{"formula": "InSb", "case": "(110)-oriented slab, about 9 Å thick", "xc": "HSE06@PBE", "calculated band gap [eV]": 1.2}
{"formula": "TiIrO4", "sg": "Cmmm", "xc": "GGA-PBE", "density of states within about 0.4 eV of the Fermi level [states/eV per atom]": 0.381}
{"formula": "NaTaO3", "sg": "R3c", "case": "(11-20) slab, 5.5 Å film", "xc": "PBE0@PBE", "ionization energy [eV]": 7.3}
{"formula": "Na3Ba3BiP2", "sg": "P-6", "xc": "r²SCAN", "transverse speed of sound in a polycrystal [km/s]": 2.129, "elastic Debye temperature [K]": 222.7}
{"formula": "MgZn2O3", "sg": "P3m1", "case": "Al substituting for Zn (site 3 of 4), 1 in 12", "xc": "GGA-PBE", "substitution energy [eV]": -2.7}
{"formula": "SrBiS2F", "case": "sheet", "xc": "r²SCAN", "electron affinity [eV]": 4.2}
{"formula": "Fe2Pt8Co5Ni", "sg": "I-42m", "xc": "GGA-PBE", "calculated band gap [eV]": 0.0}
{"formula": "6H-ZnS", "sg": "P6_3mc", "case": "neutral S-site vacancy (V_{S}) (site 1 of 3), 36-atom cell", "xc": "HSE06@PBE", "calculated widest gap near the Fermi level [eV]": 2.619, "calculated gap between filled and empty levels [eV]": 2.619, "lab value": "undoped ZnS (6H, P63mc): band gap 3.84 eV"}
{"formula": "beta-PbO", "sg": "Pbcm", "case": "2D sheet, 4 layers", "xc": "PBE+D3(BJ)", "electron affinity [eV]": 2.6}
{"formula": "Ge3C", "sg": "Cm", "case": "In substituting for Ge (site 1 of 12), 1 in 36", "xc": "MACE-MPA-0 (machine-learned potential)", "substitution energy [eV]": 0.0}
{"formula": "RuNi", "sg": "C2/m", "case": "(1 0 0) slab, 8.3 Å film", "xc": "DFT-LDA", "surface energy [J/m²]": 2.8}
{"formula": "IrIn2", "sg": "Fddd", "case": "(0 1 0) slab, 10.0 Å film", "xc": "GGA-PBE", "surface energy [J/m²]": 0.9}
{"formula": "TaWMo3P5", "sg": "P3m1", "xc": "PET-OMat-S (machine-learned potential)", "bulk modulus [GPa]": 212}
{"formula": "ordered WS0.5Se1.5", "sg": "C2/m", "case": "2D sheet, 2 layers", "xc": "GLLB-SC", "electron effective mass [electron masses]": 0.40}
{"formula": "1T-TiSe2", "sg": "P-3m1", "case": "La substituting for Ti, 1 in 9", "xc": "r2SCAN+D3(BJ)", "lattice constant a [Å]": 3.644, "lattice constant c [Å]": 5.962, "mean distance from the doped site to its 6 nearest neighbours [Å]": 2.895, "change in volume per atom [%]": 4.843}
{"formula": "In2GaAs2Sb", "sg": "P3m1", "xc": "GGA-PBE", "formation energy [eV per atom]": -0.2}
{"formula": "SnSiO4", "sg": "C2221", "xc": "GGA-PBE", "volume [Å³ per atom]": 17}
{"formula": "SnSi3O8", "sg": "C2", "case": "neutral Si interstitial, 24-atom cell", "xc": "GGA-PBEsol", "largest shift of a host atom [Å]": 1.431}
{"formula": "Ba2SnO4", "sg": "I4/mmm", "xc": "GGA-PBE", "calculated smallest direct gap [eV]": 2.731}
{"formula": "Co2NiSi6", "sg": "P-3m1", "case": "(11-20) slab, 7.6 Å film", "xc": "GGA-PBE", "mean distance to the nearest neighbour [Å]": 2.319, "distance between the film's outermost nuclei [Å]": 5.867, "shortest distance between two atoms [Å]": 2.283}
{"formula": "ordered InP0.6Sb0.4", "sg": "Cm", "case": "neutral P-site vacancy (V_{P}) (site 3 of 3), 30-atom cell, from the pure elements", "xc": "r²SCAN", "formation energy [eV]": 2.8}
{"formula": "KSb", "sg": "P2_1/c", "case": "(0 1 0) slab, 14.2 Å film", "xc": "PBE+D3", "work function [eV]": 3.1}
{"formula": "Cd2Zn3SeTe4", "sg": "Cm", "case": "neutral Zn-on-Cd antisite defect (Zn_{Cd}) (next to 3 Se and 1 Te), 30-atom cell, from the pure elements", "xc": "DFT-LDA", "remark": "doubtful: it includes the strain energy of another functional's geometry", "formation energy [eV]": 0.0}
{"formula": "LiO4I", "sg": "I4_1/a", "case": "2D sheet, 5 layers", "xc": "PBE+D3(BJ)", "cleavage energy [J/m²]": 0.3}
{"formula": "AuBr", "case": "Te substituting for Br (Te_{Br}) in a sheet, 25% Te", "xc": "HSE", "remark": "doubtful: the cells may differ in a second way, such as a distortion that only some of them made, so their differences needn't come from the stated change", "calculated widest gap near the Fermi level [eV]": 1.753, "calculated gap between filled and empty levels [eV]": 0.000, "net spin moment of the cell [μB]": 0.000, "largest spin moment on one atom [μB]": 0.000}
{"formula": "V2CoNiGe2", "sg": "P-4m2", "xc": "GGA-PBE", "largest spin moment on one atom [μB]": 0.446}
{"formula": "TiVMn2B2", "sg": "Fmm2", "xc": "SevenNet-l3i5 (machine-learned potential)", "volume [Å³ per atom]": 10}
{"formula": "SiGeN2O", "sg": "P2_1", "case": "(1 0 0) slab, 4.8 Å film", "xc": "GGA-PBE", "mean distance to the nearest neighbour [Å]": 1.674, "distance between the film's outermost nuclei [Å]": 3.326, "shortest distance between two atoms [Å]": 1.619}
{"formula": "SnO2", "sg": "I-42d", "case": "neutral H interstitial, 24-atom cell, O-rich", "xc": "LAK", "remark": "doubtful: it includes the strain energy of another functional's geometry", "formation energy [eV]": 0.4}
{"formula": "TaNb5O15", "sg": "P1", "xc": "r²SCAN", "remark": "doubtful", "electron effective mass [electron masses]": 2.11}
{"formula": "ordered W0.5Mo0.5S2", "sg": "P-6m2", "case": "Nb substituting for W (Nb_{W}), 1 in 4", "xc": "PET-MAD-S 1.6+D3(BJ) (machine-learned potential)", "substitution energy [eV]": -1.0}
{"formula": "Pt2Si", "sg": "P-62m", "case": "(10-10) surface, 5.6 Å film", "xc": "r2SCAN+rVV10", "work function [eV]": 5.3, "lab value": "Pt2Si (I4/mmm): work function 5.6 eV"}